Computed values

CaZn2N2 in P-3m1 was studied in r2SCAN+rVV10, where its cell volume per atom equals 12 Å3/atom.

the trirutile magnesium antimonate(2 0 1) surface was studied in r2SCAN meta-GGA, where its surface energy γ equals 1.6 J/m².

Within r2SCAN+rVV10, BaCaMgAs2 in Cmc21, no. 36 is found to have a total magnetic moment per atom of 0.0 μB per atom.

LiSiBO4 in I-4, no. 82 was studied in r2SCAN0, where its E_form equals -2.8 eV/atom.

TiVH4 in R-3m, no. 166 was studied in r2SCAN meta-GGA, where its E_form equals -0.4 eV/atom.

Ca2MoO5 in C2, no. 5 was studied in r2SCAN meta-GGA, where its E_form equals -2.8 eV/atom.

Rb4H4Te2O10·10H2O in P-1, no. 2 was studied in r2SCAN+rVV10, where its total magnetic moment per atom equals 0.0 μB per atom.

Within AFQMC on cohesion (against r2SCAN), gallium phosphate in C2221, no. 20 is found to have a ΔE_coh (AFQMC − DFT) of -0.02 eV/atom.

Within r2SCAN meta-GGA, Rb2LiAsO4 in Cmc21, no. 36 is found to have a shear modulus of elasticity of 14 GPa and a modulus of elasticity of 37 GPa.

Fe3Co in P-6m2 was studied in r2SCAN meta-GGA, where its cell volume per atom equals 12 Å3/atom.

PbCdF6 in R-3, no. 148 was studied in r2SCAN meta-GGA, where its shear modulus of elasticity equals 14 GPa and its modulus of elasticity equals 33 GPa.

Within r2SCAN meta-GGA, TiTa2O6 in C2/m, no. 12 is found to have an E_form of -3.0 eV/atom.

DyFe4Si2 in Pnnm, no. 58 was studied in r2SCAN meta-GGA, where its E_form equals -0.4 eV/atom.

YMoFe11 in Imm2 was studied in r2SCAN meta-GGA, where its D_calc equals 7.63 g/cm^3, its energy relative to competing phases equals 55 meV atom⁻¹, its atomization energy per atom equals 4.65 eV/atom and its density of states at the Fermi energy equals 0.65 per eV per atom.

GdAgTe2 in P-421m, no. 113 was studied in HSE06 hybrid DFT (remark: the magnetic order is undecided), where its maximum local moment m_max equals 7.04 Bohr magnetons, its saturation magnetization equals 0.00 T and its energy of the lowest non-ferromagnetic order relative to the ferromagnetic state equals -1 meV per magnetic atom.

Within r2SCAN+U, CuNi9O10 in P-1 is found to have a cell volume per atom of 9 Å3/atom.

the KIrP(1 0 0) surface in Cmce, no. 64 was studied in r2SCAN+rVV10, where its surface energy γ equals 0.4 J/m².

Within HSE06 hybrid DFT, Cs2HfO3 in Cmcm is found to have a calculated energy band gap of 5.4 eV.

Within DFT-LDA, NbAu in Cmme, no. 67 (compare: elements) is found to have a volume V calculated within the local density approximation (LDA) of 16.77 Å3/atom and a formation energy in the local density approximation of -0.150 eV/atom.

Within diffusion Monte Carlo on cohesion (with LDA's fixed nodes, against r2SCAN), Ca3SbBO3 in P63/mmc, no. 194 is found to have a ΔE_coh (DMC − DFT) of -0.14 eV/atom.

Within r2SCAN meta-GGA, LiSi3P3 in Pmc21, no. 26 is found to have a total magnetic moment per atom of 0.0 μB per atom.

the CuHgTe2(1 0 2) surface in I-42d, no. 122 was studied in r2SCAN+rVV10, where its surface energy γ equals 0.4 J/m².

Experimentally, ScF3 (Pm-3m) has a formation enthalpy of -1629.2 kJ/mol (298 K). scandium fluoride in Pm-3m, no. 221 was studied in r2SCAN+rVV10, where its E_form equals -4.3 eV/atom.

MgInGaTe4 in I-4, no. 82 was studied in r2SCAN+rVV10, where its shear modulus of elasticity equals 16 GPa and its modulus of elasticity equals 42 GPa.